{"formula": "Sn substituting for In, with F added, near the a-HfO₂/a-In₂O₃ interface", "case": "0.3 Å into the amorphous In2O3 from interface 1", "xc": "hybrid DFT (HSE06)", "remark": "one site in one model; includes a wider rearrangement of the stack; not checked against measurements", "fluorine binding energy with respect to interstitial F 5.8 Å into amorphous In₂O₃ (positive = bound), Fermi level at the valence-band maximum of amorphous In₂O₃ [eV]": 2.36, "F dissociation energy to interstitial F 5.8 Å into a-In₂O₃, EF at mid-gap of a-In₂O₃ [eV]": 0.32}